DFT results

| formula | method | remark | electron barrier height [eV] | hole barrier height [eV] |
|---|---|---|---|---|
| hexagonal Cr2AlC(0001)/orthorhombic SrV2O6(100) interface | r2SCAN+rVV10 with HSE06 band edges | this method failed a lab check: a barrier's change between two metals on one substrate | 0.50 | 3.71 |